Computed values

Q: What does r2SCAN+rVV10 give for a C atom (in C12H29N3Ta; bonded to 2 H, N and C; one of 4 alike) of the adsorbed product of the step O-H* + Ta(NtBu)(NEt2)3 → O-Ta(NtBu)(NEt2)2* + HNEt2 on HfO₂(1̄11) (monoclinic, hydroxylated, 2.3 terminal OH nm⁻² + 2.3 bridging OH nm⁻²) (surface coverage 0.76 nm⁻²) (remark: the product may have lower forms)?
A: The r(C-H) is 1.09 Å, the r(C-N) is 1.48 Å, the bonded C–C distance is 1.52 Å and the z − z(top heavy atom of the adsorbate-free surface) is 1.5 Å.

Q: What does transition-state theory on ωB97M-V//r2SCAN+rVV10 with a CCSD(T) cluster correction give for the etch step (*O)Si(CH3)3 + HF(g) + HF(g) → (*O)SiF(CH3)2 + CH4(g) + HF(g) (HF replacing CH3, with a second HF as the proton's relay) on α-cristobalite SiO₂(101) with surface densities of 2.4 × 10^14 cm⁻² OSiMe3 and 2.4 × 10^14 cm⁻² OH (lateral cell area of 1.63 nm²) (remark: r2SCAN+rVV10 missed its lab check on barriers; a higher saddle may lie on the way)?
A: The base-10 logarithm of the forward rate constant in s⁻¹ at 25 °C, with the adsorbed state as the initial state is -23.9, the base-10 logarithm of the forward rate constant in s⁻¹ at 250 °C, with the adsorbed state as the initial state is -8.2 and the base-10 logarithm of the forward rate constant in s⁻¹ at 600 °C, with the adsorbed state as the initial state is 0.1.